| Compound | Case | Theory | Remark | Base-10 logarithm of the uptake rate on W(110) relative to SiO2 at 150 °C | Base-10 logarithm of the uptake rate on W(110) relative to SiO2 at 250 °C |
|---|---|---|---|---|---|
| bare W(110) versus amorphous SiO2 with 4.1 OH per nm² | initial uptake of (cyclopentadienyl)tris(dimethylamido)hafnium after the inhibitor acetic acid (100 Pa; a layer with a one-molecule gap in each cell wherever it stays), precursor at 10 Pa | transition-state theory on r2SCAN+rVV10 (no better than guessing on published processes) | this method missed its lab check on sticking probabilities; first steps on ideal surfaces, not a film's selectivity; one patch of a glass that a learned potential made; the slab has a lower form; this approach missed its lab check on selectivity; uptake on SiO2 is rough; uptake on W(110) may be too low | -26.9 | -22.1 |